At the DFT (LDA) level, Al3Cu7 (space group Cm) shows a density of states within about 0.2 eV of the Fermi level of 0.222 states/eV per atom. According to optB88-vdW, Ir3Pt4Cu (space group P4/mmm) has a density of states within about 0.2 eV of the Fermi level of 1.348 states/eV per atom. According to DFT-PBEsol, LiPd2In (space group Fm-3m) (using the ZrPd2In cell parameters) has a density of states within about 0.2 eV of the Fermi level of 0.461 states/eV per atom, a mean Fermi velocity of 7.041 10⁵ m/s, an elastic constant C11 of 50.25 GPa, an elastic constant C12 of 56.73 GPa and an elastic constant C44 of 37.57 GPa. According to DFT-r2SCAN, V5Ga4 (space group I4/mmm) ((001) in-plane biaxial strain of +2.25%, no out-of-plane cell relaxation) has a density of states within about 0.2 eV of the Fermi level of 0.502 states/eV per atom and a mean in-plane stress, positive in tension of 6.261 GPa. At the r2SCAN-L level, InGaAlP3 (space group I4mm) shows a density of states within about 0.2 eV of the Fermi level of 0.281 states/eV per atom. At the DFT-PBEsol level, MoNiCuAl (space group P4mm) shows a density of states within about 0.2 eV of the Fermi level of 0.504 states/eV per atom and a mean Fermi velocity of 4.773 10⁵ m/s. According to DFT-HSE06, Ni5Pd (space group P4/mmm) has a density of states within about 0.2 eV of the Fermi level of 0.444 states/eV per atom, a spin polarisation near the Fermi level of -53.52 % and a largest spin moment on one atom of 1.093 μB. At the TM level, Ta3Co5 (space group Cmmm) (-3.6% [010] uniaxial strain) shows a density of states within about 0.2 eV of the Fermi level of 0.908 states/eV per atom. According to MS0, TaTi3C2Si2 (space group Pmm2) has a density of states within about 0.2 eV of the Fermi level of 0.485 states/eV per atom. At the optB88-vdW level, Mn4FePtNi4 (space group P4mm) ((001) in-plane biaxial strain of +1.6%, no out-of-plane cell relaxation) shows a density of states within about 0.2 eV of the Fermi level of 0.829 states/eV per atom, a spin polarisation near the Fermi level of -30.87 % and a largest spin moment on one atom of 3.437 μB. At the DFT-r2SCAN level, PtCo2CuAl4 (space group R-3m) shows a density of states within about 0.2 eV of the Fermi level of 0.286 states/eV per atom. At the BEEF-vdW level, PtPd2Zn6 (space group C2/m) ((001) in-plane biaxial strain of -2.25%, no out-of-plane cell relaxation) shows a density of states within about 0.2 eV of the Fermi level of 0.252 states/eV per atom. At the mBEEF level, Au3Pd7 (space group C2/m) shows a density of states within about 0.2 eV of the Fermi level of 1.173 states/eV per atom. According to BEEF-vdW, Mg4CuPdGe2 (space group P-6m2) (-1% [1-100] uniaxial strain) has a density of states within about 0.2 eV of the Fermi level of 0.375 states/eV per atom, an energy relative to the unstrained cell of 0.320 meV/atom and a uniaxial stress, positive in tension of -0.544 GPa. According to AM05, CoSc2O (space group R-3m) has a density of states within about 0.2 eV of the Fermi level of 0.689 states/eV per atom and a mean Fermi velocity of 3.071 10⁵ m/s. According to MGGAC, Fe5PtCoNi3 (space group P4mm) has a density of states within about 0.2 eV of the Fermi level of 0.653 states/eV per atom, a spin polarisation near the Fermi level of -60.95 % and a largest spin moment on one atom of 3.032 μB. According to MS-PBEl, CdSnBi2 (space group Fm-3m) has a density of states within about 0.2 eV of the Fermi level of 0.561 states/eV per atom and a mean Fermi velocity of 8.914 10⁵ m/s. At the DFT-r2SCAN level, Co2PtNi3 (space group P3m1) ((0001) in-plane biaxial strain of -3.6%, no out-of-plane cell relaxation) shows a density of states within about 0.2 eV of the Fermi level of 0.968 states/eV per atom, a spin polarisation near the Fermi level of -73.94 % and a largest spin moment on one atom of 2.016 μB. According to rSCAN, RuW3C2N2 (space group P3m1) has a density of states within about 0.2 eV of the Fermi level of 0.467 states/eV per atom. At the rMS-RPBEl level, Ag2CuS2 (space group P21/c) shows a density of states within about 0.2 eV of the Fermi level of 0.380 states/eV per atom. At the optB86b-vdW level, Ta4AuC2As (space group P-6m2) (under biaxial strain of -0.8% in the (0001) plane) shows a density of states within about 0.2 eV of the Fermi level of 0.400 states/eV per atom. According to DFT-PBEsol, PtPd2Al (space group P4/mmm) has a density of states within about 0.2 eV of the Fermi level of 0.788 states/eV per atom, a mean Fermi velocity of 3.659 10⁵ m/s, a shear modulus (Hill average) of 76.41 GPa, a Young's modulus (Hill average) of 204.6 GPa, an elastic constant C11 of 271.6 GPa and an elastic constant C12 of 181.0 GPa. According to DFT-r2SCAN, TaMnNi5Rh (space group Pmmm) (+0.8% uniaxial strain along [010]) has a density of states within about 0.2 eV of the Fermi level of 0.658 states/eV per atom, a spin polarisation near the Fermi level of -37.16 %, a largest spin moment on one atom of 3.824 μB, an energy relative to the unstrained cell of 0.675 meV/atom and a uniaxial stress, positive in tension of 2.107 GPa. According to DFT-r2SCAN, Ta8Re (space group I4/mmm) has a density of states within about 0.2 eV of the Fermi level of 0.996 states/eV per atom, a shear modulus (Hill average) of 83.08 GPa, a Young's modulus (Hill average) of 221.2 GPa, an elastic constant C11 of 328.5 GPa, an elastic constant C12 of 165.7 GPa and an elastic constant C13 of 160.2 GPa. According to DFT-PBEsol, AuCu3-type YSn3 (remark: doubtful) has a density of states within about 0.2 eV of the Fermi level of 0.485 states/eV per atom and a mean Fermi velocity of 7.195 10⁵ m/s. At the LDA+SOC level, ZrCrAl6 (space group P4/mmm) shows a density of states within about 0.2 eV of the Fermi level of 0.509 states/eV per atom, a largest spin moment on one atom of 1.498 μB and a largest orbital moment on one atom, in size of 0.012 μB. According to BEEF-vdW, Re2O2BrCl3 (space group C2) has a density of states within about 0.2 eV of the Fermi level of 0.535 states/eV per atom. According to DFT-PBEsol, rock-salt TaC (space group Fm-3m) has a density of states within about 0.2 eV of the Fermi level of 0.310 states/eV per atom and a mean Fermi velocity of 9.592 10⁵ m/s. At the vdW-DF3-opt1 level, TaNiGa (space group Cmcm) shows a density of states within about 0.2 eV of the Fermi level of 0.436 states/eV per atom and an energy relative to the F-43m structure of 63.18 meV/atom. According to DFT-HSE06, Ni3Bi (space group I4/mmm) (remark: doubtful: it relaxed to a cell whose proportions differ from the given one's by over 8%) has a density of states within about 0.2 eV of the Fermi level of 0.506 states/eV per atom and a mean Fermi velocity of 6.692 10⁵ m/s. According to DFT-PBEsol, Ca2AuC (space group Cmcm) has a density of states within about 0.2 eV of the Fermi level of 0.640 states/eV per atom. According to TPSS, VRh3 (space group Pm-3m) ((111) in-plane biaxial strain of +2.4%, no out-of-plane cell relaxation) has a density of states within about 0.2 eV of the Fermi level of 0.637 states/eV per atom, a mean Fermi velocity of 4.576 10⁵ m/s, an energy relative to the unstrained cell of 30.30 meV/atom and a mean in-plane stress, positive in tension of 14.38 GPa.